According to RPA@r2SCAN, Na<sub>5</sub>LiO<sub>6</sub> (R32, rhombohedral) (remark: doubtful: it includes the strain energy of another functional's geometry) has an energy of mixing from LiO and NaO in the P-6m2 structure of 63.00 meV/atom. According to r2SCAN50, ordered Na<sub>0.5</sub>Li<sub>0.5</sub>O (P-6m2, hexagonal) has an energy of mixing from LiO and NaO in the P-6m2 structure of 204.5 meV/atom.